Calculated properties

[HSE06] YWN3 in P2_1/m, No. 11, Ca-on-Y substitution (CaY), sublattice concentration 1/8 (remark: doubtful: the k-mesh, or the interpolation on it, may be too coarse): calculated widest gap near the Fermi level = 2.480 eV
[PBEsol] Pb3CdSn2Se6 in P1, No. 1: calculated widest gap near the Fermi level = 0.217 eV, calculated gap between filled and empty levels = 0.217 eV
[HSE06] ordered Mg0.5Hg0.5S in R-3m, No. 166, neutral Mg-on-Hg antisite (MgHg), 28 atoms per supercell: calculated widest gap near the Fermi level = 2.422 eV, calculated gap between filled and empty levels = 2.422 eV
[HSE06] La2Y2Zr3O12 in R-3, No. 148, Lu-on-La substitution (LuLa), sublattice concentration 1/4: calculated widest gap near the Fermi level = 5.705 eV, calculated gap between filled and empty levels = 5.705 eV